DFT results

According to PBE+D3(BJ), AuK₅O₂I₂ in Pbam (remark: doubtful: the result may have an error that comes from the set-up or the analysis) has a hole conductivity effective mass (directional harmonic mean) of 6.789 m_0.
At the GGA-PBE level, TiSiO₄ in F4̄3m ([110], [001] shear strain component = +2.4%) (remark: doubtful) shows a hole conductivity effective mass (directional harmonic mean) of 1.680 m_0.
At the GGA-PBEsol level, Al₂YbGdO₆ in P3̄m1 (remark: 4f moments left out) shows a hole conductivity effective mass (directional harmonic mean) of 1.181 m_0 and a maximum atom-resolved spin moment of 6.767 Bohr magnetons.
According to GGA-PBE, Mg₂Cd₄S₅Te in P3m1 has a hole conductivity effective mass (directional harmonic mean) of 0.435 m_0, a G_VRH of 16.87 GPa, a polycrystalline Young's modulus (Hill) of 45.42 GPa, a single-crystal elastic constant C11 of 76.96 GPa and a single-crystal elastic constant C12 of 37.24 GPa.
At the PBE+D3(BJ) level, ordered CsAuBr₂.₅Cl₀.₅ in Fmm2 shows a hole conductivity effective mass (directional harmonic mean) of 0.268 m_0.
According to r²SCAN+D3(BJ), wurtzite AlN in P6₃mc (uniaxial [112̄0] strain of -1.6%) has a hole conductivity effective mass (directional harmonic mean) of 0.689 m_0.
At the LDA level, ordered CsPbCl₀.₅Br₂.₅ in Fmm2 shows a hole conductivity effective mass (directional harmonic mean) of 0.211 m_0, a G_VRH of 7.28 GPa and a polycrystalline Young's modulus (Hill) of 19.97 GPa.
According to GGA-PBEsol, Ga4InN5 in R-3m (remark: doubtful) has a hole conductivity effective mass (directional harmonic mean) of 0.629 m_0.